DFT results

With HSE06, we obtain for the (100) surface of MgAg2GeO4 (space group I-4) (10.0 Å film) (remark: doubtful: it includes the strain energy of another functional's geometry) a γ_surf of 1.0 J/m^2.
Calculations on the (100) tetragonal AlPt2ScCa surface (space group No. 119) (6.2 Å thick layer) with PBEsol yield a calculated E_gap of 0.0 eV.
Calculations on a Se_{S} center (next to 2 Cd and 2 Zn) in tetragonal ZnCdS2 (space group No. 119) (1/16 substitution) with PET-OMat-S+D3(BJ) (machine-learned potential) yield a substitutional energy of 0.4 eV.
Calculations on the (110) surface of CrTaC2 (space group P4/mmm) (10.8 Å film) with HISS yield a net magnetization of 0.7 μB per atom.
Calculations on the (001) orthorhombic NiHfSc surface (space group No. 62) (7.6 Å thick layer) with PBEsol yield a calculated E_gap of 0.0 eV.
Calculations on the (001) surface of Co2Ni (space group I41/amd) (10.3 Å film) with BEEF-vdW yield a calculated E_gap of 0.0 eV.
Calculations on tetragonal Ni2UP2 (space group No. 139) with rev-vdW-DF2+SOC yield a density of states within about 0.4 eV of the Fermi energy of 1.319 states/eV per atom, a maximum local spin moment of 1.178 μB and a maximum absolute local orbital moment of 1.377 μB.
With HSE06, we obtain for a neutral Cr_{P} center in monoclinic CrPO4F (space group No. 15) (simulation box of 28 atoms) a calculated widest DOS gap near the Fermi level EF of 0.875 eV, a calculated gap between the highest occupied and lowest unoccupied levels of 0.000 eV, a total magnetic moment per cell of 9 μB and a maximum local spin moment of 2.346 μB.
With PBEsol, we obtain for monoclinic ZrMgLi2Se4 (space group No. 10) a speed of sound (shear waves, polycrystal) of 2.555 km s⁻¹ and a Debye temperature ΘD from the average sound velocity of 310.8 K.
With HSE06, we obtain for a neutral H_{i} center in orthorhombic PtSr2H6 (space group No. 64) (simulation box of 36 atoms) (remark: doubtful) a calculated widest DOS gap near the Fermi level EF of 0.830 eV, a total magnetic moment per cell of 0.000 μB and a maximum local spin moment of 0.000 μB.
Calculations on monoclinic Sn5Ge8C (space group No. 8) with r2SCAN yield a lattice parameter along the a axis of 7.182 Å, a length of lattice vector b of 4.147 Å and a lattice parameter c of 23.87 Å.
With HSE06, we obtain for the (100) surface of MgCu2GeSe4 (space group I-42m) (14.3 Å film) an electron affinity χ of 5.1 eV.
Calculations on tetragonal MoZrO4 (space group No. 141) with HSE06 yield a lattice parameter along the a axis of 4.987 Å, a lattice parameter c of 9.973 Å, a ρ_calc of 6.727 g/cm^3, a mean nearest-neighbour distance of 2.146 Å and a shortest nearest-neighbor distance of 2.139 Å.
Calculations on the (010) monoclinic HfLa2CaO6 surface (space group No. 14) (6.0 Å thick layer) with PBEsol yield an E_vac − E_VBM of 5.1 eV.
Calculations on monoclinic Nb2O5 (space group No. 12) with HSE06 (remark: doubtful: a label or description may not fit the structure that was computed) yield a K0 of 66 GPa.
With r2SCAN, we obtain for Ru6Ge2Si (space group P-62m) a density of states within about 0.4 eV of the Fermi energy of 1.153 states/eV per atom.